First-principles data

Formula & Space group & Case & Method & Remark & Result \\
\hline
cubic diamond (C) & - & substitutional osmium, charge +1, spin 1/2, about D2d symmetry, nucleus: C with 3 C at 1.51 to 1.52 Å and 1 Os at 1.83 Å, 1.83 Å from the atom with the most spin, mean of 4 alike & r²SCAN on HSE06 geometries & another electronic state than HSE06's; in a test radical the isotropic part was over 25% off the all-electron value & isotropic ¹³C hyperfine coupling a -11.5 MHz; axial ¹³C hyperfine coupling b (A∥ = a + 2b) -1.13 MHz \\
4H-SiC & P6$_{3}$mc, No. 186 & gold atom occupying a silicon lattice site, 4H polytype, charge -1, spin 1, on the hexagonal site of Si, about Cs symmetry, nucleus: C with 4 Si at 1.87 to 1.89 Å, 4.78 Å from the atom with the most spin, mean of 2 alike & PBEsol on HSE06 geometries & the ground state is unsure & isotropic ¹³C hyperfine coupling a 8.29 MHz; axial ¹³C hyperfine coupling b (A∥ = a + 2b) 1.84 MHz; net spin on the atom (in its Voronoi cell) 0.035 electrons \\